First-principles data

| crystal | symmetry | system | method | remark | result |
|---|---|---|---|---|---|
| rock-salt InN | Fm-3m | +1.5% biaxial strain in the (001) plane | MACE-MPA-0 (machine-learned potential) | - | strain energy per atom 4.883 meV atom⁻¹; average in-plane stress (σxx + σyy)/2 (tensile > 0) 3.883 GPa |
| delta′-dititanium nitride | - | +3% biaxial strain parallel to (001) | LDA (VWN) | doubtful: it includes the strain energy of another functional's geometry | strain energy per atom 47.48 meV atom⁻¹ |
| 21R-silicon carbide | - | uniaxial strain ∥ [0001]: +1% | DFT-PBEsol | - | strain energy per atom 1.682 meV atom⁻¹; axial stress under uniaxial loading (tensile positive) 5.255 GPa |
| ordered Hf0.25Zr0.75Se2 | C2/m | uniaxial strain ∥ [100]: +2.4% | PET-OMat-S (machine-learned potential) | - | strain energy per atom 2.413 meV atom⁻¹; axial stress under uniaxial loading (tensile positive) 1.188 GPa |
| W3MoO12 | P4 | +0.75% biaxial strain in the (001) plane | MACE-MPA-0 (machine-learned potential) | - | strain energy per atom 0.681 meV atom⁻¹; average in-plane stress (σxx + σyy)/2 (tensile > 0) 1.105 GPa |
| BaSrRu2O6 | Amm2 | +1.6% uniaxial strain along [100] | SevenNet-l3i5 (machine-learned potential) | - | strain energy per atom 1.299 meV atom⁻¹; axial stress under uniaxial loading (tensile positive) 1.958 GPa |
| SiO2 | Pna21 | +1.2% uniaxial strain along [010] | non-SCC DFTB (tight binding) | - | strain energy per atom 0.301 meV atom⁻¹; axial stress under uniaxial loading (tensile positive) 0.570 GPa |
| rutile-type zinc fluoride | - | under uniaxial strain of +3% in the [001] direction, other dimensions fixed | DFT (LDA) | - | strain energy per atom 6.516 meV atom⁻¹; axial stress under uniaxial loading (tensile positive) 6.053 GPa |
| InBiBr6 | - | 2D sheet, biaxial strain ε∥ = +4.8% | PET-MAD-S 1.6+D3(BJ) (machine-learned potential) | - | strain energy per atom 16.08 meV atom⁻¹; average in-plane stress (tensile positive) 0.951 N/m |
| Li3PS4 | I-42m | -0.75% biaxial strain in the (110) plane | DFT-PBE | - | strain energy per atom 0.378 meV atom⁻¹; average in-plane stress (σxx + σyy)/2 (tensile > 0) -0.373 GPa |
| ordered Sn1.5Ge1.5N4 | R3 | +1.6% biaxial strain parallel to (0001) | PET-MAD-S 1.6 (machine-learned potential) | - | strain energy per atom 6.052 meV atom⁻¹; average in-plane stress (σxx + σyy)/2 (tensile > 0) 4.607 GPa |
| Hf2MgO5 | Cmcm | uniaxial strain ∥ [001]: +2.25% | PET-OMat-S (machine-learned potential) | - | strain energy per atom 4.307 meV atom⁻¹; axial stress under uniaxial loading (tensile positive) 4.519 GPa |
| CdSnCs2I6 | P4/m | +0.75% biaxial strain parallel to (100) | AM05 | doubtful: it includes the strain energy of another functional's geometry | strain energy per atom 1.789 meV atom⁻¹ |
| In4Te3S | Cmmm | +1.6% biaxial strain in the (001) plane | DFT-PBE | - | strain energy per atom 2.476 meV atom⁻¹; average in-plane stress (σxx + σyy)/2 (tensile > 0) 0.765 GPa |
| ordered Hf0.25Zr0.25Ti0.5Se2 | Pmm2 | +1% biaxial strain parallel to (001) | CHGNet 0.3.0 (machine-learned potential) | - | strain energy per atom 1.728 meV atom⁻¹; average in-plane stress (σxx + σyy)/2 (tensile > 0) 1.047 GPa |
| Sc5In2N7 | C2/m | -0.8% biaxial strain in the (010) plane | SevenNet-0 (machine-learned potential) | - | strain energy per atom 1.640 meV atom⁻¹; average in-plane stress (σxx + σyy)/2 (tensile > 0) -2.796 GPa |
| Hf6O | P-31c | +1% biaxial strain parallel to (0001) | PET-OMat-S (machine-learned potential) | - | strain energy per atom 2.910 meV atom⁻¹; average in-plane stress (σxx + σyy)/2 (tensile > 0) 2.271 GPa |
| potassium hexachlorotantalate(IV) | Fm-3m | uniaxial strain ∥ [110]: +2% | PET-MAD-S 1.6 (machine-learned potential) | - | strain energy per atom 0.721 meV atom⁻¹; axial stress under uniaxial loading (tensile positive) 0.396 GPa |
| NbZr2Hf2N5 | R3m | -4.5% equibiaxial strain in (0001), other strain components zero | SevenNet-0 (machine-learned potential) | - | strain energy per atom 98.31 meV atom⁻¹; average in-plane stress (σxx + σyy)/2 (tensile > 0) -32.67 GPa |
| Ag6InSn | P4/mmm | -3% biaxial strain in the (001) plane | DFT-PBEsol | doubtful | strain energy per atom 8.709 meV atom⁻¹ |
| Zn2SSe | P3m1 | +1.5% biaxial strain in the (0001) plane | MACE-MPA-0 (machine-learned potential) | - | strain energy per atom 3.887 meV atom⁻¹; average in-plane stress (σxx + σyy)/2 (tensile > 0) 1.839 GPa |
| WTi3C4 | R-3m | -0.8% biaxial strain in the (10-10) plane | PET-OMAD-S (machine-learned potential) | - | strain energy per atom 2.110 meV atom⁻¹; average in-plane stress (σxx + σyy)/2 (tensile > 0) -4.295 GPa |
| tungsten | Im-3m | +2% equibiaxial strain in (001), other strain components zero | GFN1-xTB (tight binding) | - | strain energy per atom 25.36 meV atom⁻¹; average in-plane stress (σxx + σyy)/2 (tensile > 0) 10.95 GPa |
| Na2TaNbO6 | R3 | +1% uniaxial strain along [0001] | PET-OMAD-S (machine-learned potential) | - | strain energy per atom 0.642 meV atom⁻¹; axial stress under uniaxial loading (tensile positive) 1.695 GPa |